Calculated properties

[binary-encounter-Bethe (BEB) theory on Hartree-Fock orbitals with an ωB97M-V threshold] gaseous iPr-fmd, name: the neutral radical of the N,N'-diisopropylformamidinato ligand (remark: not checked against measurements): electron energy E_max at peak ionization cross section = 79 eV
[r2SCAN-D4//ωB97X-D3(BJ)] gas-phase dissociative ionization e⁻ + EtPO3H2 → PO(OH)2⁺ + C2H5 + 2 e⁻, parent molecule: ethylphosphonic acid (remark: not checked against measurements): 0 K thermochemical limit for the reaction = 11.66 eV
[r2SCAN-D4//PBE0-D3(BJ)] gas-phase reaction ZnClBr → ZnBr + Cl: BDE_298 = 423.2 kJ mol⁻¹
[HISS] Si dangling bond (backed by two Si and one O) with added Cl near the interface of La-doped HfO2/SiO2 on Si(001), bottom interface Si(001)/SiO2, no. 4, 0.4 Å on the Si side (remark: one site in one model; the site was built around H, so may be tight; a lower structure may be missing; not checked against measurements): dissociation energy for release of a free Cl atom, defect charge q = 0 in both initial and final states = 4.39 eV, Cl detachment energy to a free atom (electron chemical potential at the Si valence band top, positive if bound) = 4.01 eV, energy required to remove Cl as a free atom with EF at the center of the Si bandgap = 4.39 eV, dissociation energy to release a free Cl atom with the Fermi level at the CBM of Si (positive if bound) = 4.39 eV
[B2GP-PLYP-D3(BJ)//ωB97X-D3(BJ)] gaseous C2F, name: fluoroethynyl radical (remark: not checked against measurements): vertical IP = 11.53 eV, vertical electron affinity (VEA) = 3.09 eV, vertical photodetachment energy of the anion = 3.49 eV
[HSE06 on r2SCAN+rVV10 geometries] Y,Sc-codoped m-HfO2 (P21/c), 3.12% Y and 3.12% Sc per cation site, compensating V_O on 1.56% of O sites, zero pressure, one Hf30YScO63 SQS (remark: not checked against measurements): total energy difference with respect to the polar Pca2_1 polymorph = -64.7 meV per formula unit
[transition-state theory on optB88-vdW//r2SCAN+rVV10] amorphous SiO2 surface with an OH density of 4.1 nm⁻², bis(cyclopentadienyl)dihydridomolybdenum adsorbed on a full inhibitor layer of (dimethylamino)trimethylsilane (bound by SiMe3(NMe2) + H* → SiC3H9* + C2H7N; 2.8 per nm²), 1.45 nm² supercell (remark: not checked against measurements; one patch of a glass that a learned potential made; the slab has a lower form; with estimated vibrations): molecular desorption activation energy from the local Arrhenius slope at 250 °C = 0.68 eV, log10 of the molecular desorption rate constant in s⁻¹ at 150 °C = 8.9, log10 of the molecular desorption rate constant in s⁻¹ at 250 °C = 10.5, log10 of the molecular desorption rate constant in s⁻¹ at 350 °C = 11.5
[r2SCAN] O at the Mo(110)/TaN(0001) coincidence interface with N-terminated WC-type TaN, areal solute density 1/1.05 nm⁻², commensurate 15:14 surface cells, θ = 0.4°, ε(TaN) = 1.4%, -0.7% (remark: not checked against measurements; an idealized interface, with no sites tried inside the TaN; the fracture surfaces are metastable; the host has moments that may be an artifact): free surface segregation energy, bulk Mo interstitial site → Mo fracture surface (negative when surface-bound) = -4.68 eV
[LAK + a Boltzmann-Landauer line model] polycrystalline hcp Ru interconnect line with a 2 nm nonconducting liner, aspect ratio 2, 295 K, diffuse walls, grain length = line width (remark: not checked against measurements; some of the line model's inputs missed their lab checks; the functionals differ widely on the bulk resistivity; the grain boundaries' resistance may not be converged): line resistance per unit length at 10 nm trench width = 2410 Ω/μm, line resistance per unit length at 15 nm trench width = 586 Ω/μm, line resistance per unit length at 20 nm trench width = 247 Ω/μm, line resistance per unit length at 50 nm trench width = 23.5 Ω/μm
[r2SCAN+rVV10] In(NMe2)3 adsorbed on hydroxylated bixbyite In2O3(111), with 3.4 bridging OH per nm², coverage 0.56 per nm², intact (remark: at best metastable, as a reacted form is lower in r2SCAN+rVV10; a bond of the surface opens): net QTAIM charge of the adsorbate = 0.14 e, vacuum level shift upon adsorption = -0.21 eV
[scalar-relativistic Hartree-Fock] Br + Lu system (two neutral atoms in free space), lowest potential curve found, separated-atom asymptote set to zero (remark: not checked against measurements): V(r = 0.35 Å) = 8541.0 eV, V(r = 0.4 Å) = 5797.7 eV, V(r = 0.45 Å) = 4077.4 eV, V(r = 0.5 Å) = 2938.3 eV, V(r = 0.6 Å) = 1554.5 eV, V(r = 0.7 Å) = 861.0 eV
[r2SCAN] InGaZnO4 in a low-density amorphous state at 5.24 g/cm³, Zn atom (bonded to 4 O; 3.31 Å from the defect) at interstitial H (charge -1; as a hydroxyl; nearest metals Zn at 2.3 Å, Zn at 2.6 Å, In at 2.9 Å, In at 3.0 Å and In at 3.3 Å) (remark: such values missed their lab check; a learned potential made the glass; metals trap two of the electrons, and in HSE06 such forms are almost never as stable as charge +1): ⁶⁷Zn quadrupolar coupling constant C_Q = -10.0 MHz, ηQ = 0.85
[LAK on r2SCAN geometries] amorphous indium gallium zinc oxide with an atomic ratio of In:Ga:Zn = 4:1:1, O atom (bonded to 4 In; 2.49 Å from the defect) at an O vacancy (charge 0; the missing O was bonded to 4 In; nearest metals In at 1.7 Å, In at 1.9 Å, In at 2.4 Å, In at 2.7 Å and In at 3.5 Å) (remark: such values missed their lab check; a learned potential made the glass): C_Q(¹⁷O) = -1.10 MHz
[harmonic transition-state theory on optB88-vdW//rev-vdW-DF2] the reaction OSiO* → SiO* + O* on Ir(211) (remark: the same calculation in rev-vdW-DF2 missed its lab check on barriers): log10 of the forward rate constant in s⁻¹ at 200 °C = -1.2, log10 of the forward rate constant in s⁻¹ at 300 °C = 1.3, log10 of the forward rate constant in s⁻¹ at 400 °C = 3.1, log10 kb (s⁻¹ per site, unit coverages) at 300 °C = 0.0
[r2SCAN] LuAuAl (space group P-62m), r2SCAN structure: resistivity–mean free path product for transport along a, constant-λ approximation = 22.0 ×10⁻¹⁶ Ω m², ρλ along the c axis at constant λ = 10.8 ×10⁻¹⁶ Ω m², ρλ (constant λ, from direction-averaged σ) = 16.3 ×10⁻¹⁶ Ω m²
[HSE06-D3//r2SCAN+rVV10] AlMe3/Si(100)-(2×1):Br with one Br on each dimer atom, molecular adsorption, coverage 0.85 nm⁻² (remark: not checked against measurements; counts from the monomer, though the vapour can be largely dimers; at best metastable, as a reacted form is lower in r2SCAN+rVV10): adsorption energy, defined as E(adsorbate/surface) − E(surface) − E(free adsorbate) = -0.50 eV